First-principles data

- K2NaPuF8 in I4/mmm: r2SCAN+U Pu atomic magnetic moment μ(Pu) 2.78 μB
- Pt₅CaSi₃ in Cmcm, #63: r2SCAN d_NN(Pt–Si) 2.27 angstrom, d_NN(Ca–Si) 3.33 angstrom
- CuLa₂N₂F₂ in I4/mmm, #139: r2SCAN principal component of the electric field gradient at the fluorine site 0.90 ×10²¹ V/m², quadrupole asymmetry parameter for fluorine 0.00
- InTi₄Hf in Cmmm, #65: r2SCAN principal component of the electric field gradient at the hafnium site -12.3 ×10²¹ V/m², quadrupole asymmetry parameter for hafnium 0.17, Hf NQCC (absolute value) 1000 MHz, highest nuclear quadrupole resonance frequency of hafnium 214 MHz, principal component of the electric field gradient at the indium site 6.83 ×10²¹ V/m², quadrupole asymmetry parameter for indium 0.02
- YZnAl3 in I4mm: r2SCAN mean atomic volume 18.8 Å³ per atom
- PdMnHf₂ in Fm3̄m, #225: r2SCAN reflectivity at 450 nm 47 %, reflectivity at 550 nm 54 %, reflectivity at 633 nm 56 %, reflectivity at 650 nm 57 %
- ZnCaSr₄ in P4/mmm, #123: r2SCAN elastic shear modulus 9.3 GPa, modulus of elasticity 23.3 GPa, Poisson's ratio σ 0.25, crystal density 2.84 g/cm³, K 15.8 GPa, universal anisotropy factor A_U 0.50
- Ni₁₀HfSr in Pmmm, #47: r2SCAN Sr 4d partial density of states at the Fermi level per eV per Sr atom 0.22, Hf 5d partial density of states at the Fermi level per eV per Hf atom 0.39, Ni 3d partial density of states at the Fermi level per eV per Ni atom 0.73